DFT results

According to r2SCAN + T-matrix, a substitutional Co impurity at the In site in zinc-blende InP (No. 216) (q = -1, 3 unpaired spins) (remark: not checked against measurements; the defect's scattering is probably a little low; a weak resonance can come from the cell's size; leaves out scattering by the defect's spin or reorientation) has a resonant phonon-scattering frequency of 3.0 THz. According to r2SCAN + T-matrix, a substitutional Ga impurity at the B site in c-BN (electrically neutral) (remark: not checked against measurements) has a resonant phonon-scattering frequency of 7.3 THz. According to PBEsol (partly with r2SCAN force constants) + T-matrix, a substitutional Er impurity at the Al site in wurtzite AlN (No. 186) (electrically neutral) (remark: not checked against measurements) has a resonant phonon-scattering frequency of 2.8 THz. According to HSE06 (partly with r2SCAN force constants) + T-matrix, a substitutional Cu impurity at the C site in 4H-SiC (4H polytype, quasi-cubic C site, charge q = 0, spin moment 3 μ$_B$) (remark: not checked against measurements; leaves out scattering by the defect's spin or reorientation; from a small supercell, whose images affect the defect strongly) has a resonant phonon-scattering frequency of 4.0 THz. At the PBEsol (partly with r2SCAN force constants) + T-matrix level, a Cu interstitial defect in wurtzite GaN (charge state +1) (remark: not checked against measurements; the defect's scattering is probably a little low; a weak resonance can come from the cell's size) shows a resonant phonon-scattering frequency of 2.7 THz. At the PBEsol (partly with r2SCAN force constants) + T-matrix level, a substitutional O impurity at the As site in zinc-blende AlAs (q = +1, with off-site relaxation of the oxygen atom) (remark: not checked against measurements; the defect's scattering is probably a little low; a weak resonance can come from the cell's size) shows a resonant phonon-scattering frequency of 4.1 THz. At the HSE06 (partly with r2SCAN force constants) + T-matrix level, Cr on Si's site in diamond cubic Si (Fd-3m) (neutral, 2 unpaired electrons) (remark: not checked against measurements; leaves out scattering by the defect's spin or reorientation; from a small supercell, whose images affect the defect strongly) shows a resonant phonon-scattering frequency of 2.6 THz. At the PBEsol (partly with r2SCAN force constants) + T-matrix level, a substitutional B impurity at the Al site in zinc-blende AlP (No. 216) (electrically neutral) (remark: not checked against measurements) shows a resonant phonon-scattering frequency of 6.1 THz. According to r2SCAN + T-matrix, a substitutional As impurity at the Al site in α-Al$_2$O$_3$ (electrically neutral) (remark: not checked against measurements) has a resonant phonon-scattering frequency of 4.8 THz. At the r2SCAN + T-matrix level, a substitutional Sb impurity at the B site in cubic BAs (charge state +1, 1 unpaired electron) (remark: not checked against measurements; leaves out scattering by the defect's spin or reorientation) shows a resonant phonon-scattering frequency of 1.8 THz. At the PBEsol (partly with r2SCAN force constants) + T-matrix level, a substitutional As impurity at the Zn site in wurtzite ZnO (charge state +1) (remark: not checked against measurements; the defect's scattering is probably a little low; a weak resonance can come from the cell's size; rough, as an atom is too loosely held to be harmonic; rough, as it relaxed to another structure than r2SCAN's; that move may be an artifact of one k-point) shows a resonant phonon-scattering frequency of 0.79 THz. According to PBEsol (partly with r2SCAN force constants) + T-matrix, a substitutional P impurity at the O site in ZnInGaO$_4$ (No. 160) (ordered structural model, O site with 3 Ga and 1 Zn nearest neighbors, q = -1) (remark: not checked against measurements; the defect's scattering is probably a little low; a weak resonance can come from the cell's size; the real, disordered material conducts heat much less well) has a resonant phonon-scattering frequency of 1.8 THz. At the PBEsol (partly with r2SCAN force constants) + T-matrix level, substitutional Cd in cubic diamond (C) (q = +1, 3 unpaired spins) (remark: not checked against measurements; leaves out scattering by the defect's spin or reorientation; from a small supercell, whose images affect the defect strongly) shows a resonant phonon-scattering frequency of 5.2 THz. According to PBEsol (partly with r2SCAN force constants) + T-matrix, Mo on Sn's site in rutile SnO2 (P42/mnm) (charge +2) (remark: not checked against measurements; the defect's scattering is probably a little low; a weak resonance can come from the cell's size; the change in the bonds probably reaches beyond the atoms calculated) has a resonant phonon-scattering frequency of 1.9 THz. According to HSE06 (partly with r2SCAN force constants) + T-matrix, a substitutional Sb impurity at the Si site in beta-Si$_3$N$_4$ (charge state -1, Sb relaxed off-center, resembling an interstitial–vacancy pair) (remark: not checked against measurements; the defect's scattering is probably a little low; a weak resonance can come from the cell's size; this method makes the pure crystal's conductivity far too high) has a resonant phonon-scattering frequency of 3.3 THz. At the r2SCAN + T-matrix level, Au on Si's site in zinc-blende GeSi (F-43m) (ordered model, charge -1) (remark: not checked against measurements; rough, as its electronic state depends on the k-points; the real, disordered material conducts heat much less well; sensitive to a small gap between the defect's levels) shows a resonant phonon-scattering frequency of 1.5 THz. According to HSE06 (partly with r2SCAN force constants) + T-matrix, Bi on As's site in zinc-blende GaAs (F-43m) (neutral) (remark: not checked against measurements) has a resonant phonon-scattering frequency of 1.7 THz. At the HSE06 (partly with r2SCAN force constants) + T-matrix level, a substitutional Sn impurity at the P site in zinc-blende BP (No. 216) (charge state -1) (remark: not checked against measurements) shows a resonant phonon-scattering frequency of 4.3 THz. At the HSE06 (partly with r2SCAN force constants) + T-matrix level, a substitutional B impurity at the Al site in zinc-blende AlSb (electrically neutral) (remark: not checked against measurements) shows a resonant phonon-scattering frequency of 3.2 THz. At the r2SCAN + T-matrix level, a Cu interstitial defect in cubic In$_2$O$_3$ (charge state +1) (remark: not checked against measurements; the defect's scattering is probably a little low; a weak resonance can come from the cell's size; rough, as an atom is too loosely held to be harmonic) shows a resonant phonon-scattering frequency of 1.3 THz. According to HSE06 (partly with r2SCAN force constants) + T-matrix, substitutional Sn in diamond-cubic Ge (No. 227) (electrically neutral) (remark: not checked against measurements) has a resonant phonon-scattering frequency of 1.9 THz.